DFT results

PBEsol run on orthorhombic nickel monosilicide (NiSi) (Pmmn), (1 0 0) surface plane, 8.8 Å thick film finished: E_surf = 1.80 J m-2
vdW-DF-C09 run on orthorhombic HfCoSi (Pnma), (0 1 0) surface plane, 3.8 Å thick film (remark: doubtful: it includes the strain energy of another functional's geometry) finished: E_surf = 2.91 J m-2
AM05 run on tetragonal HfZr2Zn3 (P4/mmm), (1 1 0) surface plane, 9.3 Å thick film (remark: doubtful: it includes the strain energy of another functional's geometry) finished: E_surf = 2.16 J m-2
MACE-MPA-0 (machine-learned potential) run on ZrTaRu (I4mm), (100) surface, 11.1 Å film finished: E_surf = 2.34 J m-2
HSE12s run on tetragonal Cu5Zn2Al (I4/mmm), (1 0 0) surface plane, 5.6 Å thick film (remark: doubtful: it includes the strain energy of another functional's geometry) finished: E_surf = 1.31 J m-2
HSE06 run on monoclinic Sc2Au2Zn3 (C2/m), (1 0 0) surface plane, 13.2 Å thick film (remark: doubtful: it includes the strain energy of another functional's geometry) finished: E_surf = 1.37 J m-2
EAM (force field) run on tetragonal TaAu2Cu (P4mm), (1 1 0) surface plane, 8.1 Å thick film finished: E_surf = 1.38 J m-2
r2SCAN run on ScNiP (Pnma), (001) surface, 7.0 Å film finished: E_surf = 2.03 J m-2
LDA run on monoclinic CuMnBiSe3 (P21/m), (1 0 0) surface plane, 15.1 Å thick film (remark: not the ground state; doubtful: it includes the strain energy of another functional's geometry) finished: E_surf = 0.30 J m-2
PBEsol run on orthorhombic YMoN3 (Ama2), (1 0 0) surface plane, 3.7 Å thick film finished: E_surf = 1.13 J m-2
r²SCAN+SOC run on CaLaCuGa (F-43m), (110) surface, 12.8 Å film finished: E_surf = 0.84 J m-2
LDA run on rhombohedral Pb2CGe (R3m), (11-20) surface plane, 6.1 Å thick film (remark: doubtful: it includes the strain energy of another functional's geometry) finished: E_surf = -0.06 J m-2
HSE06 run on InGa3AlP5 (Cm), (010) surface, 7.8 Å film finished: E_surf = 0.81 J m-2
r2SCAN run on Sc4PdZnGa2 (R-3m), (11-20) surface, 11.7 Å film finished: E_surf = 1.34 J m-2
PBEsol run on tetragonal Pd4Ag3Ga (I4/mmm), (1 0 0) surface plane, 6.2 Å thick film finished: E_surf = 1.41 J m-2
optB86b-vdW run on tetragonal YMn2Si2 (I4/mmm), (1 0 0) surface plane, 7.7 Å thick film (remark: doubtful: it includes the strain energy of another functional's geometry) finished: E_surf = 2.35 J m-2
MACE-MPA-0 (machine-learned potential) run on Mg3La3PdAu2 (P-62m), (10-10) surface, 13.4 Å film finished: E_surf = 0.81 J m-2
mBEEF run on orthorhombic ordered Ga0.6Al0.4P (Imm2), (0 1 0) surface plane, 9.6 Å thick film (remark: doubtful: it includes the strain energy of another functional's geometry) finished: E_surf = 0.82 J m-2
r2SCAN run on cubic Mn4GeS8 (F-43m), (0 0 1) surface plane, 4.6 Å thick film finished: E_surf = 0.16 J m-2
r²SCAN+rVV10 run on Y8FeGa2 (C2/m), (110) surface, 4.8 Å film finished: E_surf = 1.03 J m-2
HSEsol run on orthorhombic SrCuZn3 (Cmcm), (1 0 0) surface plane, 6.0 Å thick film (remark: doubtful: it includes the strain energy of another functional's geometry) finished: E_surf = 0.85 J m-2
SevenNet-l3i5 (machine-learned potential) run on tetragonal Pt2Ni5 (I4/mmm), (0 0 1) surface plane, 12.0 Å thick film finished: E_surf = 1.66 J m-2
PET-OMat-S (machine-learned potential) run on monoclinic MnNi3Ga (C2/c), (1 1 0) surface plane, 7.8 Å thick film finished: E_surf = 1.95 J m-2
MEAM (force field) run on tetragonal Mn3Co (P4/mmm), (1 1 0) surface plane, 7.9 Å thick film finished: E_surf = 1.47 J m-2